Q: What does optB86b-vdW give for a vanadium substitutional on titanium in TiCo4Au (F-43m) (1 in 4) (remark: doubtful)?
A: The density of electronic states g(E) within roughly 0.4 eV on either side of the Fermi level is 1.329 states/eV per atom, the spin polarization near the Fermi level is -60.91 %, the total magnetic moment per cell is 17.8 μ_B and the largest on-site spin moment is 1.438 μ_B.